First-principles data

According to r2SCAN+rVV10, a freestanding rutile-type TiO₂ (P42/mnm) nanosheet with (110) faces and a thickness of 6 cation layers (2×1 cell, bare, doped with 2 Dy for Ti and 1 O vacancy per 38 Å² cell, dopants in the outermost cation layer) (remark: not checked against measurements; includes a lasting rearrangement of the host) has a solution energy (taking up bixbyite Dy2O3 and giving off rutile TiO2) of 0.378 eV per Dy and a vacuum-level step change ΔΔE_vac (doped minus undoped, dopant side minus opposite side) of -0.50 eV.